First-principles data

Crystal & Symmetry & Method & Result \\
\hline
Gd$_{3}$Cu$_{4}$Ge$_{4}$ & Immm, orthorhombic & r2SCAN & per-atom electron population of the occupied Gd(5d) states 2.3; centroid of the occupied Gd 5d PDOS (E$_{F}$ = 0) -2.73 eV; per-atom electron population of the occupied Gd(4f) states 7.0; centroid of the occupied Gd 4f PDOS (E$_{F}$ = 0) -5.17 eV; per-atom electron population of the occupied Cu(3d) states 9.7; centroid of the occupied Cu 3d PDOS (E$_{F}$ = 0) -3.21 eV \\
Ra3SrCa2Mo2O12 & P-4m2 & r2SCAN & per-atom electron population of the occupied Mo(4d) states 3.3; occupied Mo 4d band center relative to the valence band maximum -3.85 eV; per-atom electron population of the occupied O(2p) states 5.1; occupied O 2p band center relative to the valence band maximum -1.72 eV \\
Y$_{3}$Ge$_{2}$ & P4/mbm, tetragonal & r2SCAN & per-atom electron population of the occupied Y(4d) states 2.0; centroid of the occupied Y 4d PDOS (E$_{F}$ = 0) -1.80 eV; per-atom electron population of the occupied Ge(4s) states 1.3; centroid of the occupied Ge 4s PDOS (E$_{F}$ = 0) -8.55 eV; per-atom electron population of the occupied Ge(4p) states 3.1; centroid of the occupied Ge 4p PDOS (E$_{F}$ = 0) -2.42 eV \\
Ni$_{2}$PdTe$_{2}$ & C2/c, monoclinic & r2SCAN & per-atom electron population of the occupied Ni(3d) states 8.9; centroid of the occupied Ni 3d PDOS (E$_{F}$ = 0) -1.60 eV; per-atom electron population of the occupied Pd(4d) states 9.3; centroid of the occupied Pd 4d PDOS (E$_{F}$ = 0) -3.38 eV; per-atom electron population of the occupied Te(5s) states 1.8; centroid of the occupied Te 5s PDOS (E$_{F}$ = 0) -12.36 eV \\
Ca$_{3}$SnCl$_{8}$ & R$\bar{3}$m, rhombohedral & r2SCAN+rVV10 & per-atom electron population of the occupied Sn(5s) states 2.0; occupied Sn 5s band center relative to the valence band maximum -4.40 eV; per-atom electron population of the occupied Sn(5p) states 1.3; per-atom electron population of the occupied Cl(3p) states 5.7; occupied Cl 3p band center relative to the valence band maximum -2.56 eV \\
K$_{2}$Tl$_{12}$O$_{7}$ & P$\bar{3}$, trigonal & r2SCAN+rVV10 & per-atom electron population of the occupied O(2p) states 4.9; occupied O 2p band center relative to the valence band maximum -2.37 eV \\
Sc$_{2}$Pd$_{2}$Ag & C2/c, monoclinic & r2SCAN & per-atom electron population of the occupied Sc(3d) states 1.7; centroid of the occupied Sc 3d PDOS (E$_{F}$ = 0) -2.25 eV; per-atom electron population of the occupied Pd(4d) states 9.3; centroid of the occupied Pd 4d PDOS (E$_{F}$ = 0) -3.47 eV; per-atom electron population of the occupied Ag(4d) states 9.7; centroid of the occupied Ag 4d PDOS (E$_{F}$ = 0) -5.48 eV \\
Ag3AsS4 & I-42m & r2SCAN & per-atom electron population of the occupied Ag(4d) states 9.8; occupied Ag 4d band center relative to the valence band maximum -3.18 eV; per-atom electron population of the occupied As(4s) states 1.4; occupied As 4s band center relative to the valence band maximum -13.27 eV; per-atom electron population of the occupied As(4p) states 2.7; per-atom electron population of the occupied S(3p) states 4.7 \\
NaLa2RhO6 & P21/c & r2SCAN & per-atom electron population of the occupied La(5d) states 1.1; occupied La 5d band center relative to the valence band maximum -3.14 eV; per-atom electron population of the occupied La(4f) states 0.2; occupied La 4f band center relative to the valence band maximum -2.21 eV; per-atom electron population of the occupied Rh(4d) states 6.6; occupied Rh 4d band center relative to the valence band maximum -4.33 eV \\
MgNbTeO$_{6}$ & P$\bar{3}$1c, trigonal & r2SCAN & per-atom electron population of the occupied Nb(4d) states 2.5; centroid of the occupied Nb 4d PDOS (E$_{F}$ = 0) -5.58 eV; per-atom electron population of the occupied Te(5s) states 1.1; centroid of the occupied Te 5s PDOS (E$_{F}$ = 0) -9.60 eV; per-atom electron population of the occupied Te(5p) states 1.4; centroid of the occupied Te 5p PDOS (E$_{F}$ = 0) -7.45 eV \\
Cu6Zn8Al & R-3 & r2SCAN & per-atom electron population of the occupied Cu(3d) states 9.8; centroid of the occupied Cu 3d PDOS (E$_{F}$ = 0) -3.48 eV; per-atom electron population of the occupied Zn(3d) states 10; centroid of the occupied Zn 3d PDOS (E$_{F}$ = 0) -7.35 eV; per-atom electron population of the occupied Al(3p) states 3.0; centroid of the occupied Al 3p PDOS (E$_{F}$ = 0) -3.72 eV \\
MgPdPt$_{4}$ & P2$_{1}$/m, monoclinic & r2SCAN & per-atom electron population of the occupied Pd(4d) states 9.4; centroid of the occupied Pd 4d PDOS (E$_{F}$ = 0) -2.69 eV; per-atom electron population of the occupied Pt(5d) states 9.0; centroid of the occupied Pt 5d PDOS (E$_{F}$ = 0) -3.26 eV \\
ZrPd$_{5}$P & P4/mmm, tetragonal & r2SCAN & per-atom electron population of the occupied Zr(4d) states 2.7; centroid of the occupied Zr 4d PDOS (E$_{F}$ = 0) -3.65 eV; per-atom electron population of the occupied Pd(4d) states 9.2; centroid of the occupied Pd 4d PDOS (E$_{F}$ = 0) -3.83 eV; per-atom electron population of the occupied P(3p) states 3.6; centroid of the occupied P 3p PDOS (E$_{F}$ = 0) -5.36 eV \\
Hf$_{3}$Sn & P6$_{3}$/mmc, hexagonal & r2SCAN & per-atom electron population of the occupied Hf(5d) states 3.1; centroid of the occupied Hf 5d PDOS (E$_{F}$ = 0) -1.92 eV; per-atom electron population of the occupied Sn(5s) states 1.2; centroid of the occupied Sn 5s PDOS (E$_{F}$ = 0) -8.53 eV; per-atom electron population of the occupied Sn(5p) states 3.0; centroid of the occupied Sn 5p PDOS (E$_{F}$ = 0) -3.45 eV \\
Sc$_{4}$Ni$_{2}$Cu$_{3}$ & P$\bar{3}$m1, trigonal & r2SCAN & per-atom electron population of the occupied Sc(3d) states 2.0; centroid of the occupied Sc 3d PDOS (E$_{F}$ = 0) -2.00 eV; per-atom electron population of the occupied Ni(3d) states 8.9; centroid of the occupied Ni 3d PDOS (E$_{F}$ = 0) -2.04 eV; per-atom electron population of the occupied Cu(3d) states 9.7; centroid of the occupied Cu 3d PDOS (E$_{F}$ = 0) -3.25 eV \\
Ca$_{3}$Mg$_{4}$Au$_{4}$ & Immm, orthorhombic & r2SCAN & per-atom electron population of the occupied Au(5d) states 9.8; centroid of the occupied Au 5d PDOS (E$_{F}$ = 0) -5.01 eV \\
Pa$_{2}$VF$_{11}$ & C2/c, monoclinic & r2SCAN & per-atom electron population of the occupied F(2p) states 5.4; centroid of the occupied F 2p PDOS (E$_{F}$ = 0) -6.37 eV \\
Zr$_{2}$TiNi$_{4}$As$_{4}$ & Pm, monoclinic & r2SCAN & per-atom electron population of the occupied As(4s) states 1.6; centroid of the occupied As 4s PDOS (E$_{F}$ = 0) -12.20 eV; per-atom electron population of the occupied As(4p) states 3.8; centroid of the occupied As 4p PDOS (E$_{F}$ = 0) -4.41 eV \\
V4GaC2As & P-6m2 & r2SCAN & per-atom electron population of the occupied C(2p) states 3.3; centroid of the occupied C 2p PDOS (E$_{F}$ = 0) -4.65 eV; per-atom electron population of the occupied As(4s) states 1.6; centroid of the occupied As 4s PDOS (E$_{F}$ = 0) -12.20 eV; per-atom electron population of the occupied As(4p) states 3.6; centroid of the occupied As 4p PDOS (E$_{F}$ = 0) -4.57 eV \\
CsYIn$_{2}$I$_{6}$ & R3, rhombohedral & r2SCAN+rVV10 & per-atom electron population of the occupied Cs(5p) states 6.0; occupied Cs 5p band center relative to the valence band maximum -8.65 eV; per-atom electron population of the occupied Y(4d) states 1.8; per-atom electron population of the occupied In(5s) states 1.9; occupied In 5s band center relative to the valence band maximum -3.08 eV; per-atom electron population of the occupied In(5p) states 1.0 \\
Ba2YMoO6 & I4/mmm & r2SCAN+U & per-atom electron population of the occupied O(2p) states 5.0; occupied O 2p band center relative to the valence band maximum -3.46 eV \\
Au3Sn2 & Fdd2 & r2SCAN & per-atom electron population of the occupied Au(5d) states 9.7; centroid of the occupied Au 5d PDOS (E$_{F}$ = 0) -4.79 eV; per-atom electron population of the occupied Sn(5s) states 1.8; centroid of the occupied Sn 5s PDOS (E$_{F}$ = 0) -6.87 eV; per-atom electron population of the occupied Sn(5p) states 2.5; centroid of the occupied Sn 5p PDOS (E$_{F}$ = 0) -3.82 eV \\
ZrAuAl$_{2}$ & Cmcm, orthorhombic & r2SCAN & per-atom electron population of the occupied Zr(4d) states 3.2; centroid of the occupied Zr 4d PDOS (E$_{F}$ = 0) -2.06 eV; per-atom electron population of the occupied Au(5d) states 9.5; centroid of the occupied Au 5d PDOS (E$_{F}$ = 0) -6.07 eV; per-atom electron population of the occupied Al(3p) states 2.4; centroid of the occupied Al 3p PDOS (E$_{F}$ = 0) -3.57 eV \\
CaLaNi$_{4}$In$_{2}$ & Pmm2, orthorhombic & r2SCAN & per-atom electron population of the occupied In(5s) states 1.3; centroid of the occupied In 5s PDOS (E$_{F}$ = 0) -5.83 eV; per-atom electron population of the occupied In(5p) states 2.4; centroid of the occupied In 5p PDOS (E$_{F}$ = 0) -2.45 eV \\